First-principles data

Crystal, Symmetry, Case, Method, Remark, Result
ordered Mg0.75Cd0.25Te, "P-43m, No. 215", "Fe-for-Mg substitution (FeMg), ordered alloy", DD-RSH-CAM, this method missed its lab check, highest stable charge 1 e; lowest stable charge 0.00 e
"initially bare Rh(111), after adsorbing 12.1 Br per nm²", -, "reaction HBr(g) → Br(surface) + 1/2 H2(g), 0.75 nm² cell", RPBE//r²SCAN+rVV10, "r2SCAN+rVV10 missed its lab check; a rebuilt layer, which a real surface needn't reach; r2SCAN+rVV10's magnetism here may be an artefact", mean reaction energy (from zero up to this coverage) -0.23 eV
"SiH2CH3 on the Ni-precovered (7.8 atoms nm⁻²), Ni/Si-terminated NiSi(111) surface", -, slab area 1.16 × 10⁻¹⁴ cm² per cell, optB88-vdW//rev-vdW-DF2, the same calculation in rev-vdW-DF2 missed its lab check on clean surfaces; a bond is so stretched that an adsorbate may be little more than its pieces; an adsorbed state may be short-lived, "formation energy (against CH4(g), SiH4(g) and H2(g)) -1.43 eV; change in adsorption energy from the clean surface (positive if weaker) -0.68 eV"
MgAl2O4 spinel, -, Ta in an interstitial position (Ta_i), DD-RSH-CAM, "a lower state may be missing; spin-orbit coupling matters here, and is left out; less sure for a partly filled d or f shell; a charge may not be stable; the host's gap may be too wide; this method missed its lab check", transition level above valence band (0/-1) 8.37 eV; transition level below conduction band (0/-1) 0.87 eV; transition level above valence band (-1/-2) 8.39 eV; transition level below conduction band (-1/-2) 0.85 eV; transition level above valence band (-2/-3) 9.02 eV; transition level below conduction band (-2/-3) 0.21 eV
ordered In0.25Al0.75As, "P-43m, No. 215", "Ga-for-In substitution (GaIn), ordered alloy, chemical potentials referenced to the elemental phases", rev-vdW-DF2 with HSE06 band edges, not checked against measurements, formation energy with Fermi level in mid gap -0.40 eV; most stable charge with Fermi level in mid gap 0.00 e
the aqueous cleavage of the Zr-O bond of Zr(OH)3-OZr(OH)3 (a cluster model of ZrO2) by acid hydrolysis with H3O⁺, -, "1 further explicit water, etchant at 1 mol/L, hydrolysis", ωB97M-V/SMD//B3LYP-D4, "this method missed its lab check; the change with temperature is unreliable; a structure keeps a stray imaginary mode; the metal has fewer neighbors than in many solids, so may react far more easily than its film; the metal may hold too few waters; with so few waters the barrier may be far off; ωB97M-V's barriers on metals are below measured ones; forms with a further bridge, which can be much lower, were left out", "Gibbs energy barrier at 80 °C (largest rise from the reactants or any minimum reached first) 55.7 kJ/mol; log10 of the Eyring rate per bond in s⁻¹ (80 °C, 1 mol/L of etchant) 4.6; Gibbs energy barrier at 160 °C (largest rise from the reactants or any minimum reached first) 57.4 kJ/mol; log10 of the Eyring rate per bond in s⁻¹ (160 °C, 1 mol/L of etchant) 6.0"
amorphous In-Ga-Zn-O (In:Ga:Zn = 1:1:2), -, "O atom (bonded to 1 In, 2 Ga and 1 Zn; 3.10 Å from the defect) at interstitial H (charge -1; as H on metal; nearest metals Zn at 1.6 Å, Ga at 1.7 Å, Ga at 3.5 Å, In at 3.5 Å and In at 3.6 Å)", DFT-r2SCAN, "not checked against measurements; a learned potential made the glass; usually not the lowest form at this charge; without the cell's charged background, about 0.2 eV higher per unit of positive charge; with the core hole its sign may differ", initial-state O 1s binding-energy shift (relative to its element's mean in the defect-free film) -0.26 eV; initial-state O 1s binding-energy shift (relative to the same atom without the defect) -0.46 eV
"Y/P co-substituted Pca2₁ Hf0.5Zr0.5O2 (Y on 6.25% of cation sites, P on 6.25% of cation sites)", -, "σ = 0, Hf14Zr14Y2P2O64 SQS (one configuration), homogeneous P reversal through Pbcm, O anions traversing the metal planes", r²SCAN+rVV10, not checked against measurements, "switching barrier 151.0 meV per formula unit; energy of the reversed state relative to the start, with the dopants left in place 8.5 meV per formula unit; spontaneous polarization (half the charge switched along c) 81.3 μC/cm²"
amorphous In-Ga-Zn-O (In:Ga:Zn = 1:2:1), -, "O atom (neighbours Ga at 1.94 Å (which has 5 O), Zn at 2.09 Å (4 O), In at 2.23 Å (6 O), In at 2.38 Å (6 O)), pristine structure from quench run 7", DFT-r2SCAN, not checked against measurements; a learned potential made the glass, initial-state O 1s binding-energy shift (relative to its element's mean in the defect-free film) -0.40 eV
amorphous In-Ga-Zn oxide (In:Ga:Zn = 4:1:1), -, "Zn atom (bonded to 5 O at 1.91 to 2.37 Å), defect-free, quenched sample 5", LAK on r²SCAN geometries, such values missed their lab check; a learned potential made the glass, quadrupole coupling C_Q of ⁶⁷Zn -22.2 MHz
clean Ge(111) 2×2 surface with Ge adatoms, -, "reaction NH3(g) → NH2* + H* (dissociative adsorption; NH2 goes to the Ge adatom and H to the Ge rest atom) at an adatom and the nearest rest atom (bare Ge and bare Ge), slab model with a 1.66 nm² lateral cell", HSE06-D3(BJ)//r²SCAN+rVV10, r2SCAN+rVV10 missed its lab check on barriers, activation barrier (from the adsorbed state) 0.95 eV; transition-state energy (relative to the separated reactants) 0.48 eV; reverse barrier 1.01 eV
"the aqueous conversion of [Pt(SO4)(OH)2(H2O)3] (octahedral, singlet, ligand bound by 1 sulfuryl O) to [Pt(HSO4)(OH)3(H2O)2] (octahedral, singlet, ligand bound by 1 sulfuryl O, protonated at sulfuryl O)", -, "balanced by liquid water; ligand, in any protonation state: sulfate", LC-ωPBE-D3(BJ)/SMD//B3LYP-D4 with no outer waters, not checked against measurements, standard Gibbs energy change at 25 °C 3.3 kJ/mol